LuO7Si2Y in C2, #5 | r2SCAN | calculated band gap: 5.38 eV